First-principles data

| compound | space group | theory | remark | E_f [eV/atom] |
|---|---|---|---|---|
| Ag3Pt2 | I4/mmm, no. 139 | DFT (r2SCAN) | - | -0.01 |
| Al2ZnW | I-4m2, no. 119 | optB88-vdW | - | -0.11 |
| AgAl5 | Pmma, no. 51 | PET-OMat-S (machine-learned potential) | - | 0.02 |
| ordered Ba1.5Ca0.5IrO4 | P-3m1, no. 164 | MS-B86bl | doubtful: it includes the strain energy of another functional's geometry | -1.57 |